Computed values

gaseous LaCl3(py)⁻, doublet, anion of: trichloro(pyridine)lanthanum; ωB97X-D3(BJ); zero-point energy: 2.439 eV
m-ZrO2, (Al_{Zr} + N_{O}) complex, charge -1, spin 1/2, on the O site with 3 Zr at a mean 2.09 Å, about C1 symmetry, nucleus: Zr with 6 O at 2.05 to 2.31 Å and 1 N at 2.22 Å, 2.22 Å from the atom with the most spin; r2SCAN on HSE06 geometries (remark: this charge is never the stable one; the isotropic part is numerically unsure by about 3 MHz; the isotropic part lacks core polarization; in a test radical the isotropic part was over 25% off the all-electron value); ⁹¹Zr Fermi contact term A_iso: 14.9 MHz